Calculated properties

crystal	case	method	remark	ΔE‡ (forward) [eV]
regular Zn-O bonding site near the all-amorphous interface of Al2O3 on InGaZn4O7	0.1 Å into the amorphous InGaZn4O7 from interface 2, total charge 0, reaction: Zn-O + H2O → Zn-OH + H-O	HISS	one path at one site in one model; the bonds that change differ from those named; an end point may not be fully relaxed; more than one step, with one saddle converged; not checked against measurements	1.02